Simulation summary

When the first intermediate species in the splitting of the Al–P linkage of AlCl2(H2O)–PH2 (a molecular cluster model of AlP) by HCl attack in water (3 further explicit waters, etchant at 1 mol/L, its parts already together, a path on which the metal first binds the new group; at this point: with the bond whole and no new group other than water on the metal) is calculated with B3LYP-D4/C-PCM, the Al–P distance to the leaving group is 2.549 Å.